tetragonal SrRh₂B₂N (I4/mmm), 5 GPa by rev-vdW-DF2 -> calculated energy gap 0.00 eV
cubic MgTiPdIn (F4̄3m) by HSE06 hybrid DFT -> calculated energy gap 0.00 eV
tetragonal Ti₂Ge (P4/nmm) by HSE06 hybrid DFT -> calculated energy gap 0.00 eV
zinc blende GaN (F4̄3m), +3% strain along [111], no Poisson relaxation by DFT (PBEsol) -> calculated energy gap 1.44 eV [measured: unstrained GaN (zincblende, F-43m): band gap 3.3 eV (0 K, direct)]
trigonal Ba₃SrNb₂O₉ (P3̄m1), -4.5% biaxial strain parallel to (101̄0) by HSE06 hybrid DFT -> calculated energy gap 4.36 eV
K2HgSnSe4 (I-42m), +3% biaxial strain in the (001) plane, other dimensions held by r2SCANh -> calculated energy gap 2.52 eV [measured: unstrained K2HgSnSe4 (tetragonal): band gap 2.01 eV]
TiPtCu4 (F-43m) by HSE12 -> calculated energy gap 0.00 eV
monoclinic K₂CaBr₄ (C2/m) by evGW@r2SCAN -> calculated energy gap 7.42 eV
tetragonal Nb₁₀MnRe (I4/mmm) by PBEsol+SOC -> calculated energy gap 0.00 eV
Sc4Zn3Mg (R-3m), on the lattice of Sc4Zn3Al by HSE06 hybrid DFT -> calculated energy gap 0.00 eV
cubic In₄AsBi₃ (P4̄3m) by OFR2 -> calculated energy gap 0.00 eV
trigonal KCu₃Se₂ (P3̄m1), at the lattice parameters of RbCu₃Se₂ by HSE06 hybrid DFT -> calculated energy gap 2.66 eV
Au2CoSnS4 (I-42m) by r2SCAN meta-GGA -> calculated energy gap 0.00 eV
tetragonal La₂SnSe (P4/mmm) by HSE06 hybrid DFT -> calculated energy gap 0.00 eV
orthorhombic AgGaSeTe (I2₁2₁2₁), at the lattice parameters of AgInSeTe by r2SCANh -> calculated energy gap 0.98 eV
tetragonal Ba₂GeO₄ (I4/mmm), +2% strain along [001], no Poisson relaxation by TASK -> calculated energy gap 3.95 eV
trigonal Ta₂CrRh₉ (P3̄m1) by optB88-vdW -> calculated energy gap 0.00 eV
trigonal SrCd₂F₆ (P3̄1m) by r2SCAN meta-GGA -> calculated energy gap 4.76 eV
cubic Sr₂FeWO₆ (Fm3̄m) by DFT (PBEsol) -> calculated energy gap 0.00 eV
rhombohedral CdInPSe (R3m), uniaxial strain ε = -1.5% along [0001] by PBEsol+D3 -> calculated energy gap 0.39 eV
trigonal BeMn₃Te₄ (P3m1), at the lattice parameters of BeCd₃Te₄ by PBEsol+DMFT -> calculated energy gap 1.80 eV
CaReF6 (R-3), +1% biaxial strain in the (11-20) plane by HSE06 hybrid DFT -> calculated energy gap 4.03 eV
orthorhombic ordered Ga₀.₂Al₀.₈N (Immm) by HSE06 hybrid DFT -> calculated energy gap 4.54 eV
rhombohedral ZnAlPSe (R3m) by DFT-LDA -> calculated energy gap 1.94 eV